DFT results

Formula  Symmetry  Case  Method  Remark  Effective mass of electrons [mₑ]
MoS₃SeW  -  two-dimensional (2D) nanosheet  GFN1-xTB (tight binding)  -  0.53
MnNiP₂S₆  C2  -  rev-vdW-DF2  doubtful: the gap is so narrow that the bands may be inverted  1.10
ScPb2NbO6  Pmm2  -2% biaxial strain in the (010) plane  DFT-PBE  doubtful  0.77
BGaN₄Sc₂  P3m1  on the lattice of GaAl2BN4  DFT-PBEsol  -  0.57
HfO₆Sn₂Ti  Amm2  +2.4% uniaxial strain along [001], other dimensions held  revPBE  -  1.08
Cd₂S₆SeTeZn₆  Pm  +3% biaxial strain in the (100) plane  DFT (LDA)  -  0.10
In₃KP₄Sr  P4̄3m  -  DFT-PBE  -  0.07
Al₄As₃Sb  P3m1  -  PBE+D3  -  0.14
CdMg₂Se₄Zn  P4mm  -  mBJ  doubtful  0.30
CdSeTeZn  P3m1  +1.5% biaxial strain in the (11-20) plane  DFT-PBE  -  0.07
monoclinic Li₂O₃Zr  -  -  mBJ  -  0.99
α-GeSe  -  -  MS2  -  0.23